Formula & System & Functional & Remark & Energy (enthalpy) relative to AbbA BccB stacking [meV per unit cell] & van der Waals gap (distance between facing atomic planes) [Å] \\
\hline
eclipsed parallel GaSe bilayer (AbbA AbbA stacking) & under a vertical pressure of 2 GPa, sites lettered from the bottom, anions in capitals & rev-vdW-DF2 & not checked against measurements; sensitive to the choice of valence shells & 166.58 & 3.548 \\